Calculated properties

Q: What does transition-state theory on HSE06-D3(BJ)//r²SCAN+rVV10 give for the reaction [C4H9O3P]H* + MoCl5 → [C4H9O3P]MoCl4* + HCl at a full inhibitor layer of butylphosphonic acid (bound by BuPO3H2 + OH* → PC4H10O3* + H2O; 3.4 per nm²) on amorphous SiO2 with 4.1 OH per nm² (1.45 nm² cell, gas at 10 Pa) (remark: not checked against measurements; a chelated product may be lower; one patch of a glass that a learned potential made; the slab has a lower form; with estimated vibrations)?
A: The Arrhenius-form activation energy for release of the gaseous product from the surface at 400 °C is 0.76 eV and the lg(k_des/s⁻¹) for gaseous product desorption, T = 400 °C is 10.6.

Q: What does B2GP-PLYP-D3(BJ)//ωB97X-D3(BJ) give for F⁻ production by DEA to gas-phase NbFCl4 with NbCl4 as the neutral fragment (remark: not checked against measurements)?
A: The thermodynamic threshold energy at 0 K is 1.22 eV.

Task: estimate the PBEsol + Boltzmann transport with a constant relaxation time result for Lu5Au2Te2 (Cmce, #64) (r2SCAN structure, axes b < c < a) (remark: the same calculation in r2SCAN missed its lab check on Hall coefficients for a constant mean free path; without dispersion, so weakly bound layers or chains may lie too far apart; so anisotropic that a polycrystal's value can lie far from the mean).
Answer: low-field Hall coefficient R0 for H ∥ a at T = 295 K 8.70 ×10⁻¹⁰ m³/C, ordinary low-field Hall coefficient RH for B ∥ b at 295 K (negative for electrons) -4.39 ×10⁻¹⁰ m³/C, ordinary weak-field Hall coefficient at 295 K with the field along the c axis (negative for electron-like carriers) 9.37 ×10⁻¹⁰ m³/C and directionally averaged low-field Hall coefficient R0 at T = 295 K 4.56 ×10⁻¹⁰ m³/C

Q: What does PW6B95-D3(BJ)//ωB97X-D3(BJ) give for the gas-phase reaction HfI4 + Si(O)(OSiH3)2 → Hf(OSiI(OSiH3)2)I3 (second reactant: a molecular model of a silanone, which is an Si=O; surface modeled: silica) (remark: not checked against measurements)?
A: The 298 K reaction enthalpy is -291.8 kJ mol⁻¹.